First-principles data

## Y5Pd2Sb (I4/mcm)
r2SCAN meta-GGA results
E_form: -0.83 eV per atom

## BaPt2Sb2 (C2/m)
r2SCAN+rVV10 results
E_form: -0.85 eV per atom

## lead monoselenide (I4/mmm)
r2SCAN+rVV10 results
E_form: -0.58 eV per atom
experiment: PbSe (Fm-3m): formation enthalpy -102.9 kJ/mol (298 K)

## Cu3HfS4 (Amm2)
r2SCAN meta-GGA results
E_form: -0.80 eV per atom

## C14H10Br2HgN4S2 (C2/c)
r2SCAN+rVV10 results
E_form: 0.05 eV per atom

## C12H22Br2MgN10O6 (P-1)
r2SCAN+rVV10 results
E_form: -0.43 eV per atom

## La2YPt2AgIn3 (Amm2)
r2SCAN meta-GGA results
E_form: -0.92 eV per atom

## Mn2Fe3Ge (I41/amd)
r2SCAN meta-GGA results
E_form: -0.01 eV per atom

## K2Cu(SeO4)2 (P-1)
r2SCAN meta-GGA results
E_form: -1.17 eV per atom

## Au8Sn2Ge (C2/m)
r2SCAN meta-GGA results
E_form: 0.06 eV per atom

## AgAu2In2 (P4/mbm)
r2SCAN meta-GGA results
E_form: -0.12 eV per atom

## TlAl(BO3)2 (R-3)
r2SCAN meta-GGA results
E_form: -2.35 eV per atom